Calculated properties

r2SCAN+rVV10 predicts that K5CuAs2 [P63/mmc] has a magnetic moment per atom of 0.0 μ_B/atom.
r2SCAN predicts that KBiF6 [P42/mcm] has a magnetic moment per atom of 0.0 μ_B/atom.
r2SCAN predicts that Mo3Al8 [C2/m, no. 12] has a magnetic moment per atom of 0.0 μ_B/atom.
HSE06 predicts that LiBO2 [Ima2, no. 46] has a magnetic moment per atom of 0.0 μ_B/atom.
r2SCAN+rVV10 predicts that Na2LiRhSn4 [P4/mmm] has a magnetic moment per atom of 0.0 μ_B/atom.
r2SCAN+rVV10 predicts that MgIn2Se4 [Imma] has a magnetic moment per atom of 0.0 μ_B/atom.
r2SCAN predicts that AgCu5S4 [P-4, no. 81] (remark: the magnetic order is undecided) has a magnetic moment per atom of 0.1 μ_B/atom.
HSE06 gives CdZnGe2O6 [R3, no. 146] a magnetic moment per atom of 0.0 μ_B/atom.
r2SCAN gives LiLa2Ru [Fm-3m, no. 225] a magnetic moment per atom of 0.0 μ_B/atom.
r2SCAN gives CaMg2NiIn2 [Cmcm, no. 63] a magnetic moment per atom of 0.0 μ_B/atom.
r2SCAN+rVV10 gives Ba2YPaO6 [Fm-3m] a magnetic moment per atom of 0.0 μ_B/atom.
HSE06 gives Sr2GeO4 [I4/mmm] a magnetic moment per atom of 0.0 μ_B/atom.
r2SCAN+rVV10 gives ilmenite-type LiTaO3 a magnetic moment per atom of 0.0 μ_B/atom.
r2SCAN gives ZnBe4Se5 [R3m, no. 160] a magnetic moment per atom of 0.0 μ_B/atom.
r2SCAN predicts that NdVO4 [P21/c] (remark: 4f moments left out) has a magnetic moment per atom of 0.0 μ_B/atom.
r2SCAN+rVV10 predicts that K5LiO2S [P4/mmm, no. 123] has a magnetic moment per atom of 0.0 μ_B/atom.
r2SCAN+rVV10 predicts that Si2SBr2 [C2/m, no. 12] has a magnetic moment per atom of 0.0 μ_B/atom.
r2SCAN+rVV10 gives AgZrTe5 [Cmcm, no. 63] a magnetic moment per atom of 0.0 μ_B/atom.
r2SCAN+rVV10 predicts that Ba2AgPI2 [P63/mmc, no. 194] has a magnetic moment per atom of 0.0 μ_B/atom.
r2SCAN+rVV10 predicts that Rb2GeCl6 [Fm-3m, no. 225] has a magnetic moment per atom of 0.0 μ_B/atom.
LDA gives Al(SCN)S [P21/m, no. 11] a magnetic moment per atom of 0.0 μ_B/atom.
HSE06 predicts that AgTaO3 [R-3c, no. 167] has a magnetic moment per atom of 0.0 μ_B/atom.
PBE gives ThCuSi [P63/mmc] a magnetic moment per atom of 0.0 μ_B/atom.
r2SCAN gives CsCu3TiSe4 [P21/m] a magnetic moment per atom of 0.0 μ_B/atom.